Computed values

crystal  space group  system  method  remark  result
monoclinic O2Zr  P21/c  Si atom occupying a Zr lattice site neighboring a Ti atom occupying a Zr lattice site, charge state 0  r²SCAN  -  Bader charge of O (one atom 1.1 Å from the defect's centre) -1.43 e; Bader charge of O (one atom 1.4 Å from the defect's centre) -1.46 e; Bader charge of O (one atom 2.3 Å from the defect's centre) -1.22 e; Bader charge of O (one atom 2.4 Å from the defect's centre) -1.33 e; Bader charge of O (one atom 2.6 Å from the defect's centre) -1.50 e; Bader charge of O (one atom 2.7 Å from the defect's centre) -1.31 e
amorphous In-Ga oxide (In:Ga = 1:2)  -  O atom (bonded to 1 In and 2 Ga; 3.41 Å from the defect) at an O vacancy holding one H (charge +1; as H on metal; the missing O was bonded to 2 In and 1 Ga; nearest metals Ga at 1.9 Å, In at 2.7 Å, Ga at 3.0 Å, Ga at 3.2 Å and In at 3.2 Å)  HSE06 on r2SCAN geometries  such values missed their lab check; a learned potential made the glass  quadrupole coupling C_Q of ¹⁷O 5.90 MHz
gas-phase reaction TaBr2F3 + HF → TaBrF4 + HBr  -  -  ωB97X-D3(BJ)  -  reaction entropy at 298 K and 1 bar 5.4 J/(mol K); zero-point contribution to the reaction enthalpy -4.7 kJ/mol
a-In–Ga–Zn–O with cation ratio In:Ga:Zn = 3:2:1  -  O atom (bonded to 3 In and 1 Ga; 2.81 Å from the defect) at an O vacancy (charge +2; the missing O was bonded to 2 In and 1 Ga; nearest metals Ga at 2.1 Å, In at 2.4 Å, In at 2.4 Å, In at 3.5 Å and Ga at 3.7 Å)  r²SCAN  such values missed their lab check; a learned potential made the glass; the sign means little, as η is near 1  quadrupole coupling C_Q of ¹⁷O 2.41 MHz; field-gradient asymmetry η 0.99
reaction of gaseous Mo(PF3)6 with 2 SiH2I2(g) to give solid MoSi2, 6 PF3(g) and 4 HI(g)  -  -  RPBE//rev-vdW-DF2  this method missed its lab check, putting depositions too far uphill  reaction free energy with each gas at 1 bar (200 °C) -2.74 eV; reaction free energy with each gas at 1 bar (300 °C) -3.79 eV; reaction free energy with each gas at 1 bar (400 °C) -4.83 eV
Sn_Ga near the a-Al2O3/a-InGa3Zn2O8 interface  -  site in the amorphous InGa3Zn2O8 film, 0.7 Å off interface 1, CN = 4 (O)  HSE06  one site in one model; this method missed its lab check  isotropic Sn-119 hyperfine coupling of the atom with the most spin (charge state 0) -12841.5 MHz
amorphous In-Zn-O with In:Zn = 5:1  -  O atom (bonded to 3 In and 1 Zn at 2.02 to 2.63 Å), sample 5, generated by quenching, no defect introduced  r2SCAN with semicore states  such values missed their lab check; a learned potential made the glass  quadrupole coupling C_Q of ¹⁷O 3.14 MHz
the reaction Al(C2H5)2(EtCp)* → Al(C2H5)(EtCp)* + C2H5* on Al-terminated NiAl(100)  -  -  rev-vdW-DF2  this method puts whole depositions too far uphill; an adsorbate's ring lies on the surface, and has nearly left its metal  reaction energy (each species adsorbed separately) -0.35 eV
reaction MoO2(OH)-OMoO2OH + CH3COOH (aq, Mo-O cleavage, MoO3 cluster model)  -  3 additional explicit water molecules, 1 M etchant, alternative to the lowest pathway found, incoming group binds to the metal first  ωB97M-V/C-PCM//B3LYP-D4  this method missed its lab check; the metal has fewer neighbors than in many solids, so may react far more easily than its film; the metal may hold too few waters; ωB97M-V's barriers on metals are below measured ones; forms with a further bridge, which can be much lower, were left out  Gibbs energy barrier at 25 °C (largest rise from the reactants or any minimum reached first) 65.4 kJ/mol
monoclinic HfO2  P21/c  Lu atom occupying a Hf lattice site neighboring a Lu atom occupying a Hf lattice site, charge -1, spin 1/2, about C1 symmetry, nucleus: Lu with 7 O at 2.15 to 2.32 Å, part of the defect, 2.3 Å from the atom with the most spin  PBEsol on HSE06 geometries  this charge is never the stable one  net spin on the atom (in its Voronoi cell) 0.010 electrons
bond cleavage in CH3OH* yielding CH2OH* and H* on the (211) facet of Ir after preadsorption of 1.6 C5H4Et per nm²  -  slab cell with a surface area of 1.82 nm²  harmonic transition-state theory on RPBE//rev-vdW-DF2  the barrier may be too high, as the path starts above the reactants' lowest state  log10 of the forward rate constant in s⁻¹ (200 °C) 8.2; log10 of the forward rate constant in s⁻¹ (300 °C) 8.9; log10 of the forward rate constant in s⁻¹ (400 °C) 9.5; log10 of the backward rate constant in s⁻¹ (300 °C, per site at unit coverages) 3.4
Ge at the Σ9 (114)[1-10] symmetric tilt grain boundary in fcc Rh  -  one solute atom per 1.23 nm²  r²SCAN  this method missed its lab check  segregation energy from a substitutional site in bulk Rh (negative if bound) (most stable site) -0.36 eV